DFT results

[r2SCAN] monoclinic Al₇BN₈ (space group Cm), Br atom occupying a N lattice site (Br_{N}), ordered alloy, 2a site coordinated by 1 B and 3 Al at an average distance of 1.83 Å (remark: this charge state isn't settled; may be far off, from a poor partition): QTAIM charge of the Br atom with the defect in the +2 charge state = -0.91 e, QTAIM charge of the Br atom with the defect in the 0 charge state = -0.98 e, QTAIM charge of the Br atom with the defect in the -2 charge state = -0.95 e
[r2SCAN] B-Nb₂O₅, Br atom occupying an O lattice site (Br_{O}), 4e position, CN = 2 (Nb), average neighbour distance 1.93 Å: QTAIM charge of the Br atom with the defect in the +7 charge state = 2.06 e, QTAIM charge of the Br atom with the defect in the +1 charge state = -0.48 e
[r2SCAN] zinc-blende CdS (space group F-43m), Br on S's site: QTAIM charge of the Br atom with the defect in the +1 charge state = -0.58 e